Calculated properties

Task: estimate the DFT (LDA) result for a neutral Mo-on-Ta antisite (site 2 of 3) in Ta3MoS7Se [R3m] (36-atom cell).
Answer: density of states within about 0.4 eV of the Fermi level 0.506 states/eV per atom

Task: estimate the optB88-vdW result for a neutral Ta interstitial in Ta2Nb2MoP5 [P-6m2] (30-atom cell).
Answer: density of states within about 0.4 eV of the Fermi level 0.389 states/eV per atom

Q: What does DFT-r2SCAN give for Co substituting for Fe (next to 8 Fe) in Fe3Ir [Fm-3m] (1 in 24)?
A: The density of states within about 0.4 eV of the Fermi level is 0.401 states/eV per atom, the spin polarisation near the Fermi level is -27.14 %, the net spin moment of the cell is 76.14 μB and the largest spin moment on one atom is 3.119 μB.

Q: What does r2SCAN+SOC give for a Ga-on-Al substitution (GaAl) (site 1 of 2) in WRu4Al3 [I4/mmm] (on 1 of 12 sublattice sites)?
A: The density of states within about 0.4 eV of the Fermi level is 0.342 states/eV per atom.

Q: What does vdW-DF-cx give for Ag7Sn3 [C2/m]?
A: The density of states within about 0.4 eV of the Fermi level is 0.318 states/eV per atom.

Task: estimate the DFT-HSE06 result for Sc2V2GeSi [P4mm].
Answer: density of states within about 0.4 eV of the Fermi level 0.438 states/eV per atom, spin polarisation near the Fermi level 31.54 % and largest spin moment on one atom 0.249 μB

Task: estimate the DFT-PBEsol result for Si substituting for Ga (next to 2 N) in Ga4NAs3 [Amm2] (1 in 16).
Answer: density of states within about 0.4 eV of the Fermi level 0.117 states/eV per atom

Task: estimate the DFT-PBEsol result for a neutral vacancy on the Rh sublattice (VRh) (next to 2 Cr and 10 Rh) in CrRh8 [I4/mmm] (27-atom supercell).
Answer: density of states within about 0.4 eV of the Fermi level 1.178 states/eV per atom

Task: estimate the DFT-HSE06 result for a vanadium-on-Mo substitution (6-fold site) in WMo9Ge6 [C2] (on 1 of 18 sublattice sites).
Answer: density of states within about 0.4 eV of the Fermi level 0.458 states/eV per atom

Task: estimate the DFT-r2SCAN result for O substituting for N (site 6 of 7) in Hf5ZrVN7 [R3m] (4.76% O).
Answer: density of states within about 0.4 eV of the Fermi level 0.358 states/eV per atom, spin polarisation near the Fermi level 21.53 %, net spin moment of the cell 6.12 μB and largest spin moment on one atom 1.819 μB

Task: estimate the HSEsol result for a Co-on-Pd substitution (CoPd) (site 1 of 4) in Pd20Te7 [R-3] (on 1 of 20 sublattice sites).
Answer: density of states within about 0.4 eV of the Fermi level 0.310 states/eV per atom, spin polarisation near the Fermi level -1.27 %, net spin moment of the cell 2.07 μB and largest spin moment on one atom 2.022 μB

Q: What does vdW-DF3-opt1 give for a neutral N vacancy in Ti4SbN2S [P-6m2] (32-atom cell)?
A: The density of states within about 0.4 eV of the Fermi level is 0.595 states/eV per atom.

Q: What does DFT-PBEsol give for Ta7Mo [P-1]?
A: The density of states within about 0.4 eV of the Fermi level is 1.196 states/eV per atom.

Q: What does DFT-HSE06 give for a Sn-on-Al substitution (SnAl) (next to 1 Al) in Ca5Al4 [C2/m] (on 1 of 16 sublattice sites)?
A: The density of states within about 0.4 eV of the Fermi level is 0.523 states/eV per atom.

Task: estimate the DFT-r2SCAN result for Hf substituting for Lu in LuPt2Si2 [P4/nmm] (1 in 8).
Answer: density of states within about 0.4 eV of the Fermi level 0.411 states/eV per atom

Q: What does DFT-PBEsol give for a neutral vacancy on the N sublattice (VN) (site 1 of 2) in Nb2CN [P-6m2] (48-atom supercell)?
A: The density of states within about 0.4 eV of the Fermi level is 0.477 states/eV per atom.

Q: What does vdW-DF2 give for a neutral Sc vacancy in YSc2Cu [Cmcm] (32-atom cell)?
A: The density of states within about 0.4 eV of the Fermi level is 1.280 states/eV per atom.

Q: What does DFT-r2SCAN give for neutral antisite La on the Al sublattice (LaAl) in MgLa2Al [P4/mmm] (32-atom supercell)?
A: The density of states within about 0.4 eV of the Fermi level is 0.826 states/eV per atom.

Task: estimate the SOGGA result for Ni substituting for Rh in Ca2Rh3As [R-3m] (1 in 12).
Answer: density of states within about 0.4 eV of the Fermi level 0.538 states/eV per atom

Q: What does N12 give for MnPt3Sb8 [R-3] (remark: not the ground state)?
A: The density of states within about 0.4 eV of the Fermi level is 0.449 states/eV per atom, the spin polarisation near the Fermi level is -35.84 % and the largest spin moment on one atom is 2.424 μB.

Q: What does DFT-HSE06 give for a Sc-on-Y substitution (ScY) in Y2ZrN3 [I4/mmm] (on 1 of 10 sublattice sites)?
A: The density of states within about 0.4 eV of the Fermi level is 0.156 states/eV per atom.

Task: estimate the HISS result for a neutral vacancy on the Ce sublattice (VCe) (14-fold site) in Ce5Fe2B6 [R-3m] (52-atom supercell) (remark: doubtful: this method may have relaxed the cell to another structure than the given one).
Answer: density of states within about 0.4 eV of the Fermi level 0.384 states/eV per atom

Q: What does HISS give for a neutral vacancy on the K sublattice (VK) (site 1 of 2) in K3ZrNb2O9 [P-3m1] (30-atom supercell)?
A: The density of states within about 0.4 eV of the Fermi level is 0.389 states/eV per atom.

Q: What does DFT-r2SCAN give for a neutral vacancy on the Ba sublattice (VBa) (next to 10 Au and 2 Cu) in Ba2Au3Cu [Fmmm] (36-atom supercell)?
A: The density of states within about 0.4 eV of the Fermi level is 0.318 states/eV per atom.